## Ta3Nb [Fm-3m, no. 225]
optB88-vdW results
remark: doubtful: it includes the strain energy of another functional's geometry
ΔE_mix vs. Im-3m Ta and Im-3m Nb: -1.343 meV atom⁻¹